1. AuAgV4S8 (#8): DFT-LDA DOS near EF (about ±0.4 eV) 0.589 states/eV per atom
2. FePdB2 (Imma), spins ferromagnetic: GGA-PBEsol DOS near EF (about ±0.4 eV) 0.525 states/eV per atom, near-EF spin polarization -41.21 %, max. atomic spin moment ms 0.869 μB
3. In5CdFe (#40): GGA-PBEsol DOS near EF (about ±0.4 eV) 0.603 states/eV per atom, near-EF spin polarization -25.42 %, max. atomic spin moment ms 1.923 μB
4. C10H6Cl2AuI4N2 (#2): MS-PBEl (remark: doubtful: the average over energy may be far from the value at the Fermi level itself, and can even change the other way) DOS near EF (about ±0.4 eV) 0.112 states/eV per atom
5. Pt2Ni9Ge (I4/mmm), I4/mmm order with 56% unlike pairs: GGA-PBEsol DOS near EF (about ±0.4 eV) 1.401 states/eV per atom, near-EF spin polarization -32.48 %, max. atomic spin moment ms 0.528 μB, energy per atom referenced to the P4/mmm atomic arrangement -0.128 meV/atom
6. Zr3Co4Ge2Si2 (Immm): mBEEF DOS near EF (about ±0.4 eV) 0.607 states/eV per atom
7. SrPtSn (P213): SG4 DOS near EF (about ±0.4 eV) 0.403 states/eV per atom
8. Yb3AgK2S6 (#12): HSE12 (remark: doubtful: a missing or small moment may come from starting with too little spin, or none) DOS near EF (about ±0.4 eV) 0.486 states/eV per atom
9. Pt2Al (Pnma), -2.4% biaxial strain in the (010) plane: optPBE-vdW DOS near EF (about ±0.4 eV) 0.367 states/eV per atom
10. WNb2Si3C6 (#156), +6.75% shear strain between [11-20] and [0001]: DFT-LDA (remark: doubtful: the average over energy may be far from the value at the Fermi level itself, and can even change the other way) DOS near EF (about ±0.4 eV) 0.381 states/eV per atom
11. SnZr5Si2 (#140), on the lattice of Ti5SnSi2: r2SCAN meta-GGA DOS near EF (about ±0.4 eV) 0.699 states/eV per atom
12. Mg8RhU2 (#123): GGA-PBEsol DOS near EF (about ±0.4 eV) 1.856 states/eV per atom, near-EF spin polarization 58.29 %, max. atomic spin moment ms 2.584 μB
13. Cr2OTeI2 (#59), at 1 GPa: rVV10 DOS near EF (about ±0.4 eV) 0.862 states/eV per atom, near-EF spin polarization 18.47 %
14. LuCo3CuC (P6/mmm), on the lattice of LaCo3CuC: GGA-PBEsol DOS near EF (about ±0.4 eV) 1.063 states/eV per atom
15. HfPt4Se7Te3 (P3m1), on the lattice of HfSn4Se7Te3: LAK DOS near EF (about ±0.4 eV) 0.240 states/eV per atom
16. NbPdSi (Pnma): rMGGAC DOS near EF (about ±0.4 eV) 0.529 states/eV per atom
17. OsCo5Ga6 (Immm): r2SCAN meta-GGA DOS near EF (about ±0.4 eV) 0.404 states/eV per atom
18. Al3Co6Y2B (#187): mTASK DOS near EF (about ±0.4 eV) 0.557 states/eV per atom, near-EF spin polarization -16.45 %, max. atomic spin moment ms 1.314 μB
19. TiCo6Ge6 (P6/mmm), -3% uniaxial strain along [11-20], other dimensions held: GGA-PBEsol (remark: doubtful: the average over energy may be far from the value at the Fermi level itself, and can even change the other way) DOS near EF (about ±0.4 eV) 0.778 states/eV per atom
20. AgNpCsS3 (#63): vdW-DF2 DOS near EF (about ±0.4 eV) 0.578 states/eV per atom, near-EF spin polarization 100 %, max. atomic spin moment ms 3.196 μB
21. WV2MoSe8 (Cm): DFT-LDA DOS near EF (about ±0.4 eV) 0.434 states/eV per atom
22. AgTe2O5 (#15), -0.8% biaxial strain in the (001) plane: EV93 DOS near EF (about ±0.4 eV) 0.249 states/eV per atom
23. TaVSn2Se8 (P-1): rVV10 DOS near EF (about ±0.4 eV) 0.517 states/eV per atom, near-EF spin polarization 28.85 %, max. atomic spin moment ms 1.260 μB
24. FeCSi (#12), no spin: WC DOS near EF (about ±0.4 eV) 0.608 states/eV per atom